Computed values

We ran rVV10 on Sb at the S position in F1 Ga1 S1 in Pnnm (1 in 8) (remark: doubtful: the moment doesn't fit the electron count, so bands are partly filled on this k-mesh) and found that its calculated largest eigenvalue gap in the neighborhood of the Fermi level is 1.031 eV and its calculated HOMO-LUMO gap is 0.000 eV.

We ran GGA-PBEsol on N substituting for O (next to 1 P) in H2MnPO5 in C2/c (1 in 20) (remark: not the ground state) and found that its total spin moment ms of the cell is 15 μB and its maximum spin magnetic moment on a single atom is 3.321 μB.